Calculated properties

* wet-etch step in which H₃PO₄ in water breaks the Si-O bond of the SiO₂ cluster model Si(OSiH₃)₂(OCH₃)-OSiH₃, 3 extra explicit H2O, [etchant] = 1 M, associative pathway: ωB97M-V/SMD//B3LYP-D4 (remark: this method missed its lab check; in ωB97M-V/SMD it lies below a neighboring minimum, so is no barrier from that side) Gibbs energy of the third transition state relative to the separated reactants (Si-O breaks, 25 °C) 70.1 kJ/mol
* Si-H bond of Si(OSiH₃)₂(SiH₃)-H, a cluster model of silicon's native oxide, cleaved in water by OH⁻ with N(CH₃)₄⁺, microsolvated by 3 additional H2O, c(preassociated etchant) = 1 mol/L, associative path: PBE0-D3(BJ)/SMD//B3LYP-D4 (remark: this method missed its lab check; in ωB97M-V/SMD it lies below a neighboring minimum, so is no barrier from that side) Gibbs energy of the third transition state relative to the separated reactants (H transfer, 25 °C) -1.0 kJ/mol
* rupture of the Si–N linkage upon H₂F₃⁻ attack on Si(NH₂)₂(OH)–N(SiH₃)₂ (a molecular model of silicon nitride) in aqueous media, 3 extra explicit H2O, [etchant] = 1 M, associative pathway: ωB97M-V/SMD//B3LYP-D4 (remark: this method missed its lab check; the vibrations don't confirm a saddle) Gibbs energy of the third transition state relative to the separated reactants (Si-F forms, 25 °C) -27.2 kJ/mol
* rupture of the Si–N linkage of Si(NH₂)₃–NH₂ (a molecular model of silicon nitride) by H₃PO₄ and H₃O⁺ acting together in water, microsolvated by 3 additional H2O, c(preassociated etchant) = 1 mol/L, associative path: ωB97M-V/C-PCM//B3LYP-D4 (remark: this method missed its lab check) Gibbs energy of the third transition state relative to the separated reactants (Si-O forms, 25 °C) -79.8 kJ/mol, Gibbs energy of the fifth intermediate relative to the separated reactants (adduct, 25 °C) -179.1 kJ/mol
* the aqueous cleavage of the Si-Ge bond of SiF3-Ge(GeH3)3 (a cluster model of SiGe) by HF2⁻, 3 further explicit waters, etchant at 1 mol/L, associative path: ωB97M-V/C-PCM//B3LYP-D4 (remark: this method missed its lab check; the vibrations don't confirm a saddle) Gibbs energy of the third transition state relative to the separated reactants (Si-Ge breaks, 25 °C) 5.0 kJ/mol
* the aqueous cleavage of the Si-Si bond of SiF-Si at a corner of a ten-atom cage cut from silicon and capped with H, as on a (111) face (a cluster model of silicon) by acid hydrolysis with H3O⁺, 3 further explicit waters, etchant at 1 mol/L, associative path: r²SCAN-D4/SMD//B3LYP-D4 (remark: this method missed its lab check; in ωB97M-V/SMD it lies below a neighboring minimum, so is no barrier from that side; probably too high, as the hydronium must stay beside the bond) Gibbs energy of the third transition state relative to the separated reactants (2 H transfers, 25 °C) 149.7 kJ/mol
* aqueous-phase Si–H bond breaking induced by the OH⁻ ion in the Si native-oxide model cluster Si(OSiH₃)₃–H, 3 extra explicit H2O, [etchant] = 1 M, associative pathway: ωB97M-V/SMD//B3LYP-D4 (remark: this method missed its lab check; in ωB97M-V/SMD it lies below a neighboring minimum, so is no barrier from that side) Gibbs energy of the third transition state relative to the separated reactants (H transfer, 25 °C) 14.7 kJ/mol
* the aqueous cleavage of the Si-N bond of Si(NH2)2(OH)-NHSiH3 (a cluster model of silicon nitride) by OH⁻, 4 further explicit waters, etchant at 1 mol/L, associative path: ωB97M-V/C-PCM//B3LYP-D4 (remark: this method missed its lab check; in ωB97M-V/SMD it lies below a neighboring minimum, so is no barrier from that side) Gibbs energy of the third transition state relative to the separated reactants (H transfer, 25 °C) 49.7 kJ/mol, Gibbs energy of the fourth transition state relative to the separated reactants (H transfer, 25 °C) 50.4 kJ/mol, Gibbs energy of the fifth transition state relative to the separated reactants (H transfer, 25 °C) 43.8 kJ/mol